Simulation summary

crystal; space group; method; magnetic moment per atom [μ_B/atom]
ZnGaSbTe; Pmn21; r2SCAN+rVV10; 0.00
monoclinic Mg(OH)2·H2O; Cc; r2SCAN; 0.00
monoclinic RbGeICl2; Cm; r2SCAN; 0.00
rhombohedral Ga2Zr3N4; R-3m; PBE; 0.00
monoclinic CuMnFeTe3; Cc; r2SCAN; 0.00
cubic K2MnCl6 (potassium hexachloromanganate(IV)); Fm-3m; r2SCAN+U; 0.00
orthorhombic BaFeCu2As2; Cmcm; PBE; 0.00
Al3CrO6; Cmc21; r2SCAN+U; 0.00
K2AuAsS4; P21/m; r2SCAN+rVV10; 0.00
triclinic Co3MnF12; P-1; r2SCAN+U; 0.38
cubic Ag6CdO8; Fm-3m; r2SCAN; 0.00
monoclinic CuSe3S6; C2; PBE; 0.00
trigonal CsLuCd3Te5; P3m1; r2SCAN; 0.00
orthorhombic CdNiPt2O6; Cmmm; r2SCAN; 0.00
cubic PbBr2 (lead bromide); Fm-3m; HSEsol; 0.00
triclinic Si5Te8I2Br2; P1; r2SCAN+D4; 0.00
triclinic Sc4Hf6Co2Ni7; P-1; r2SCAN; 0.08
hexagonal ThPtP; P-6m2; PBEsol; 0.00
trigonal K2ThAs2; P-3m1; PBE; 0.00
trigonal Cs2Al2Sb2O7; P-3m1; HSE06; 0.00
cubic YHg; Pm-3m; r2SCAN; 0.00
Ca2Pt9B5; P-6m2; r2SCAN; 0.00
K5Se3; I4/m; r2SCAN; 0.00
monoclinic LiMnO2 (lithium manganese(III) oxide); C2; r2SCAN; 1.00